Q: What does r2SCAN ΔSCF on r2SCAN+rVV10 geometries give for a surface Zr atom (bonded to 7 O, and to O of the adsorbate; 1.4 Å below the adsorbate-free surface's top heavy atom) beside reacted SiMe3(OMe) (split into C3H9Si (on O) and CH3O (on Zr)) on bare m-ZrO<sub>2</sub>(-111) surface (areal coverage of 0.75 per square nanometer) (remark: its lab check passed, but had no case like this; other products may be lower; less sure for a transition metal in a compound)?
A: The Zr 3d5/2 binding energy shift relative to the substrate peak is -0.29 eV, the Zr 3d5/2 CLS in the initial-state approximation, relative to the substrate peak is -0.35 eV and the screening component of the substrate-referenced zirconium 3d5/2 binding-energy shift is 0.06 eV.